Simulation summary

Task: estimate the DD-r2SCANH result for P substituting for S (site 4 of 4) in RbIn5S8 (C2/m) (1 in 16) (remark: doubtful).
Answer: calculated max. energy gap near EF 1.388 eV

Q: What does hybrid DFT (HSE06) give for InVO4 (Pnc2)?
A: The calculated max. energy gap near EF is 3.671 eV and the calculated HOMO-LUMO gap is 3.671 eV.

Task: estimate the DD-RSH-CAM result for SrTaNO2 (P4mm).
Answer: calculated max. energy gap near EF 3.242 eV and calculated HOMO-LUMO gap 3.242 eV
In experiments on SrTaNO2 (I4/mcm), the optical gap is 2.1 eV (powder, diffuse reflectance onset).

Q: What does PBE0-1/3 give for arsenic on the nitrogen site in w-BN (P6_3mc) (1 out of 36)?
A: The calculated max. energy gap near EF is 6.726 eV and the calculated HOMO-LUMO gap is 6.726 eV.
In experiments on undoped BN (hexagonal, P63/mmc), the band gap is 6.0 eV.